Computed values

We ran DFT (PBEsol) on the (100) surface of ZrTiSn2 (Pmn21) (4.2 Å film) and found that its density of states within about 0.2 eV of the Fermi level is 0.903 states/eV per atom.
We ran DFT-LDA on the (100) surface of CoNiB2 (No. 31) (d_slab = 5.9 Å) and found that its density of states within about 0.2 eV of the Fermi level is 0.614 states/eV per atom.
We ran DFT (PBE) on a (001)-oriented film of TiSi2 (roughly 7 Å in thickness, outermost Si sites occupied by Al) and found that its density of states within about 0.2 eV of the Fermi level is 0.821 states/eV per atom.
We ran DFT (PBEsol) on the (100) surface of tetragonal BaFe2As2 (d_slab = 5.9 Å) (remark: doubtful) and found that its density of states within about 0.2 eV of the Fermi level is 1.208 states/eV per atom.
When Ni2Cu3 (I4/mmm) is calculated with DFT (PBE) (remark: doubtful), the density of states within about 0.2 eV of the Fermi level is 0.824 states/eV per atom.
When the (001) surface of Fe (Fd-3m) (7.7 Å film) is calculated with DFT (PBE), the density of states within about 0.2 eV of the Fermi level is 1.052 states/eV per atom, the spin polarisation near the Fermi level is -32.87 % and the largest spin moment on one atom is 2.942 μB.
When the (11-20) surface of ZrNbN2 (P-6m2) (6.1 Å film) is calculated with r²SCAN+rVV10, the density of states within about 0.2 eV of the Fermi level is 0.489 states/eV per atom.
When the (110) surface of C11b WSi2 (d_slab = 11.3 Å) is calculated with DFT (PBE), the density of states within about 0.2 eV of the Fermi level is 0.467 states/eV per atom.
We ran r2SCAN meta-GGA on the (110) surface of B2 CoFe (No. 221) (d_slab = 10.0 Å) and found that its density of states within about 0.2 eV of the Fermi level is 0.426 states/eV per atom, its spin polarisation near the Fermi level is -35.46 % and its largest spin moment on one atom is 3.093 μB.
We ran DFT (PBEsol) on Ti2CN (No. 123) and found that its density of states within about 0.2 eV of the Fermi level is 0.307 states/eV per atom and its mean Fermi velocity is 6.109 10⁵ m/s.
When the (110) surface of MnZn (No. 221) (d_slab = 6.2 Å) is calculated with DFT (PBEsol), the density of states within about 0.2 eV of the Fermi level is 0.864 states/eV per atom and the largest spin moment on one atom is 3.279 μB.
When the (010) surface of VCrH (Cm) (5.8 Å film) is calculated with DFT (PBE) (remark: doubtful), the density of states within about 0.2 eV of the Fermi level is 0.643 states/eV per atom.
When B19 TiPd (Pmma) is calculated with optB86b-vdW, the density of states within about 0.2 eV of the Fermi level is 1.240 states/eV per atom and the mean Fermi velocity is 2.794 10⁵ m/s.
We ran DFT-LDA on the (0001) surface of D019 WIr3 (d_slab = 11.0 Å) and found that its density of states within about 0.2 eV of the Fermi level is 0.695 states/eV per atom.
When the (100) surface of Co2Al3 (No. 12) (d_slab = 3.7 Å) is calculated with r2SCAN meta-GGA, the density of states within about 0.2 eV of the Fermi level is 0.520 states/eV per atom.
When the (010) surface of PdNiSi2 (No. 31) (d_slab = 16.1 Å) is calculated with DFT (PBE), the density of states within about 0.2 eV of the Fermi level is 0.394 states/eV per atom.
When the (110) surface of Fe2PtPd (Pmmm) (4.3 Å film) is calculated with DFT (PBE), the density of states within about 0.2 eV of the Fermi level is 0.861 states/eV per atom, the spin polarisation near the Fermi level is -65.08 % and the largest spin moment on one atom is 2.984 μB.
When MnP-type PtSi is calculated with DFT (PBE), the density of states within about 0.2 eV of the Fermi level is 0.238 states/eV per atom.
When EuB6 (No. 221) is calculated with r²SCAN+rVV10 (remark: doubtful), the density of states within about 0.2 eV of the Fermi level is 0.275 states/eV per atom and the spin polarisation near the Fermi level is 83.65 %.
When TiVGeSi3 (No. 5) is calculated with PBE+rVV10L, the density of states within about 0.2 eV of the Fermi level is 0.348 states/eV per atom.
We ran rev-vdW-DF2 on a nanosheet of ordered NiS0.5Se0.5 (No. 99) (3-layer) and found that its density of states within about 0.2 eV of the Fermi level is 1.204 states/eV per atom.
We ran DFT-LDA on ZrMoN2 (No. 187) and found that its density of states within about 0.2 eV of the Fermi level is 0.269 states/eV per atom.
We ran LDA+U on CuSnO2 (No. 99) and found that its density of states within about 0.2 eV of the Fermi level is 0.432 states/eV per atom and its mean Fermi velocity is 3.347 10⁵ m/s.
We ran DFT-LDA on the (010) surface of FeNiB2 (Pmn21) (15.2 Å film) (remark: doubtful) and found that its density of states within about 0.2 eV of the Fermi level is 0.518 states/eV per atom.